DFT results

AlAs4GaIn2 (P-4m2), neutral In vacancy (VIn), 32-atom cell, from the pure elements
functional: r²SCAN
formation enthalpy: 3.93 eV

Pb8S3SeTe4 (R-3m), neutral Se on the Pb site (SePb) (next to 3 S and 3 Te), 32-atom cell, from the pure elements
functional: MACE-MPA-0 (machine-learned potential)
formation enthalpy: 1.79 eV

La3Se2S (P-3m1), neutral Se-on-S antisite, 24-atom cell, from the pure elements
functional: vdW-DF3-opt2
remark: doubtful: it includes the strain energy of another functional's geometry
formation enthalpy: 0.60 eV

ordered W0.25Mo0.75 (Pm-3n), neutral Mo on the W site (MoW), 32-atom cell, W-rich
functional: HSE06
remark: doubtful: it includes the strain energy of another functional's geometry
formation enthalpy: -0.11 eV

Ta5MoN6 (P-6), neutral Mo-on-Ta antisite (site 3 of 4), 36-atom cell, from the pure elements
functional: HSE06
remark: doubtful: it includes the strain energy of another functional's geometry
formation enthalpy: 2.76 eV

Cr3V (P4/mmm), neutral vanadium vacancy (Vac(V)), 32-atom cell, V-rich
functional: PBEsol
formation enthalpy: 4.05 eV

AlAs3In5Sb3 (P3m1), neutral As vacancy (VAs) (site 2 of 3), 36-atom cell, from the pure elements
functional: vdW-DF2
remark: doubtful: it includes the strain energy of another functional's geometry
formation enthalpy: 0.57 eV

Ga6InP7 (P1), neutral In self-interstitial (In(i)), 28-atom cell, from the pure elements
functional: HSE06
remark: doubtful: it includes the strain energy of another functional's geometry
formation enthalpy: 5.07 eV

Sc3Te4 (Pbam), neutral Te self-interstitial (Te(i)), 28-atom cell, Sc-rich
functional: LDA
remark: doubtful: it includes the strain energy of another functional's geometry
formation enthalpy: 3.54 eV

BaO3Ti (C2/m), neutral O vacancy (VO) (site 3 of 3), 30-atom cell, from the pure elements
functional: PBEsol
formation enthalpy: 5.63 eV

Cd5Se6Te2Zn3 (R3m), neutral Se vacancy (VSe) (site 6 of 6), 48-atom cell, from the pure elements
functional: SG4
remark: doubtful: it includes the strain energy of another functional's geometry
formation enthalpy: 2.85 eV

InO6ScZn3 (R3m), neutral Zn vacancy (VZn) (site 3 of 3), 33-atom cell, from the pure elements
functional: WC
remark: doubtful: it includes the strain energy of another functional's geometry
formation enthalpy: 5.39 eV